compound & symmetry & system & theory & remark & result & measured \\
\hline
GeSi5C5Sn & No. 156 & at 10 GPa & PET-MAD-S 1.6 (machine-learned potential) & without LO-TO splitting & highest-frequency Γ mode without LO–TO splitting 958 cm-1 & - \\
Ca3Li2Al & P4/mmm & - & r2SCAN meta-GGA & - & bulk resistivity × MFP, c direction 20.62 10⁻¹⁶ Ω m² & - \\
RuPbTeO6 & No. 149 & at 10 GPa & vdW-DF2 & - & volume per atom 13.9 Å³ per atom & - \\
Al4CaAs4Se & No. 160 & - & HSE06 hybrid DFT & - & calculated band gap 1.94 eV & - \\
1T-HfSe2 & P-3m1 & - & LDA+SOC & - & volume per atom 23.2 Å³ per atom & - \\
CuTa & No. 123 & - & DFT (PBEsol) & - & in-plane ρλ product 4.713 10⁻¹⁶ Ω m²; bulk resistivity × MFP, c direction 13.54 10⁻¹⁶ Ω m² & - \\
Pd2ZrCeSb2 & No. 12 & -3% uniaxial strain parallel to [11-20] & SevenNet-l3i5 (machine-learned potential) & - & volume per atom 22.1 Å³ per atom & - \\
Ge2Sn4SiC & Amm2 & +1.6% uniaxial strain along [100] & HISS & - & lowest optical phonon frequency at Γ (imaginary shown as negative) 52.14 cm-1 & - \\
In3Ga3As4Bi2 & No. 156 & - & DFT (PBEsol) & without LO-TO splitting & highest-frequency Γ mode without LO–TO splitting 238 cm-1 & - \\
Sc2GeS4 & No. 12 & - & DFT (PBEsol) & - & hole effective mass (harmonic mean over directions) 0.675 m_0; polycrystalline shear modulus in the Voigt-Reuss-Hill approximation 32.88 GPa; VRH Young's modulus 83.34 GPa; isotropic Poisson ratio (VRH) 0.267; longitudinal wave velocity of the polycrystalline aggregate 5.600 km s⁻¹ & - \\
PtHf2Se6 & No. 164 & - & optB88-vdW & - & formation energy -1.09 eV atom⁻¹ & - \\
Pb8S3SeTe4 & No. 166 & - & PET-OMat-S (machine-learned potential) & - & volume per atom 31.5 Å³ per atom & - \\
wurtzite zinc monoxide & No. 186 & ε_biax = +1.2% in the (10-10) plane & DFT-LDA & - & calculated band gap 0.67 eV & unstrained ZnO (P63mc): band gap 3.3 eV (298 K) \\
HfV3S3Se5 & Pm & - & r2SCAN meta-GGA & doubtful: it includes the strain energy of another functional's geometry & formation energy -1.06 eV atom⁻¹ & - \\
Zn2Ru6SiGe3 & No. 107 & - & r2SCAN meta-GGA & doubtful: the cell and its end members may not have kept one structure & mixing enthalpy with respect to P4/mmm Ru3ZnSi2 and P4/mmm Ru3ZnGe2 9.143 meV atom⁻¹ & - \\
Cu2NiPt & No. 123 & - & vdW-DF-cx & - & DOS near EF (about ±0.4 eV) 1.379 states/eV per atom & - \\
Rh2NiTi3 & No. 123 & in the Ti3IrRh2 lattice & PBEsol+SOC & - & DOS near EF (about ±0.2 eV) 1.389 states/eV per atom & - \\
Cd5Hg3S5Se3 & No. 156 & in the Hg3Zn5S5Se3 lattice & sX-LDA & - & calculated band gap 0.78 eV & - \\
V2TiZr3C6 & No. 156 & - & DFT (PBEsol) & - & B0 262 GPa & - \\
HfSnS3Se & Pm & on the lattice of TiSnS3Se & r2SCAN+D3(BJ) & - & lowest optical phonon frequency at Γ (imaginary shown as negative) 48.90 cm-1 & - \\
PrNiO3 & R-3c & - & HSE06 hybrid DFT & doubtful: the run may have ended in a false, metastable or unconverged electronic or spin state & maximum site-projected spin moment 1.561 μB & - \\
SiGe3C4 & P-43m & - & HSE06 hybrid DFT & - & calculated band gap 2.53 eV & - \\
Sc2Te2S & R-3m & - & HSE06+D3(BJ) & doubtful: the gap is so narrow that the bands may be crossed or inverted & calculated band gap 0.10 eV & - \\
Al3B2N4Sb & R3m & - & MACE-MPA-0 (machine-learned potential) & - & volume per atom 11.2 Å³ per atom & - \\